Within DFT (r2SCAN), CrNdGe3 (space group P63/mmc) is found to have a quadrupole coupling size (Ge) of 9.05 MHz and a highest NQR line (Ge) of 1.51 MHz.

Within r2SCAN+rVV10, NbBa3NaS6 (space group R-3c) is found to have a quadrupole coupling size (Ba) of 40.3 MHz, a highest NQR line (Ba) of 21.2 MHz, a field gradient Vzz (Nb) of -0.43 ×10²¹ V/m², a field gradient's asymmetry (Nb) of 0.00, a quadrupole coupling size (Nb) of 3.35 MHz and a highest NQR line (Nb) of 0.559 MHz.

AuPd2Cs2 (space group R-3m) was studied in r2SCAN+rVV10, where its quadrupole coupling size (Pd) equals 121 MHz and its highest NQR line (Pd) equals 36.4 MHz.

SnInSrH (space group P3m1) was studied in r2SCAN+rVV10, where its quadrupole coupling size (In) equals 142 MHz, its highest NQR line (In) equals 23.7 MHz, its field gradient Vzz (Sn) equals -10.0 ×10²¹ V/m², its field gradient's asymmetry (Sn) equals 0.00, its field gradient Vzz (H) equals 0.33 ×10²¹ V/m² and its field gradient's asymmetry (H) equals 0.00.

Within DFT (r2SCAN), Co2SrB2 (space group I4/mmm) is found to have a quadrupole coupling size (Co) of 21.3 MHz, a highest NQR line (Co) of 4.56 MHz, a field gradient Vzz (B) of 1.13 ×10²¹ V/m², a field gradient's asymmetry (B) of 0.00, a quadrupole coupling size (B) of 1.11 MHz and a highest NQR line (B) of 0.556 MHz.

Ga4MnLa (space group Cmcm) was studied in DFT (r2SCAN), where its quadrupole coupling size (Mn) equals 23.6 MHz and its highest NQR line (Mn) equals 7.06 MHz.

Within DFT (r2SCAN), Cu9Mg2Sc (space group R-3m) is found to have a quadrupole coupling size (Mg) of 0.218 MHz and a highest NQR line (Mg) of 0.065 MHz.

BaCr2P4O14 (space group P-1) was studied in r2SCAN+U, where its quadrupole coupling size (Cr) equals 1.94 MHz and its highest NQR line (Cr) equals 1.03 MHz.